Simulation summary

The rearranged defect that started as N on the Al site in Al3Li [No. 221] was studied in r2SCAN + defect scattering theory (remark: not checked against measurements; a host atom left its site as it relaxed; another form has nearly the same energy), where its dρ_0/dc (c → 0) equals 12.7 μΩ cm per at.%. The N_i-V_Cu complex in CuAl [No. 12] (vacant Cu 2a site, cell choice with β = 125°) was studied in PBEsol + defect scattering theory (remark: not checked against measurements), where its Tr(Δρ_0)/(3c) (c → 0) equals 25.2 μΩ cm per at.%.